Simulation summary

Calculations on initially unpassivated, dimerized diamond (100) in the symmetric (2×1) structure, after adsorbing 19.8 fluorine atoms per nm² (surface unit cell of 1.01 nm²) with r2SCAN+rVV10 (remark: a rebuilt layer, which a real surface needn't reach; from a provisional projection; r2SCAN+rVV10's magnetism here may be an artefact; this coverage is unstable against its neighbours, or a lower structure was missed) yield a mean F-C ICOHP (added F bonded to 1 C) of -13.21 eV and a mean F-C bond order ICOBI (added F bonded to 1 C) of 0.92.